First-principles data

Compound & Symmetry & Case & Theory & Remark & Result \\
\hline
NaInSn$_2$ & No. 19 & - & r²SCANh & - & V/N 29.7 A^3/atom \\
Dy$_2$MgZrO$_6$ & No. 14 & - & HSE06 hybrid DFT & 4f levels left out & computed min. direct gap 6.36 eV \\
BaCa$_2$O$_3$ & No. 164 & - & derived from HSE06, and from the study of self-trapping (r²SCAN, with the carrier's self-interaction removed), with any spin-orbit correction & - & computed band gap (including any spin-orbit correction) minus the self-trapped hole level depth 2.53 eV \\
PdAu6 & R-3m & - & r2SCAN meta-GGA & - & V/N 17.2 A^3/atom \\
Zr$_2$SnC MAX phase & - & (0001) slab & r2SCAN meta-GGA & - & γ$_{surf}$ 1.88 J/m2 \\
Mg16Hf7TcO32 & C2/m & - & r2SCAN meta-GGA & the magnetic order is undecided & maximum atomic magnetic moment μ$_{max}$ 1.78 μB; magnetisation μ$_{0M}$ 0.05 T; lowest energy among non-FM spin configurations, referenced to FM 0.0 meV per magnetic atom \\
beta-TaON & - & - & r2SCAN meta-GGA & - & calculated density 10.95 g cm⁻³; energy relative to competing phases -53 meV atom⁻¹; cohesive energy 7.37 eV/atom \\
AlIr$_2$O$_6$ & No. 150 & - & r2SCAN meta-GGA & the magnetic order is undecided & maximum atomic magnetic moment μ$_{max}$ 0.33 μB; magnetisation μ$_{0M}$ 0.21 T; magnitude of the spin polarization at the Fermi level 45 %; lowest energy among non-FM spin configurations, referenced to FM 0.0 meV per magnetic atom \\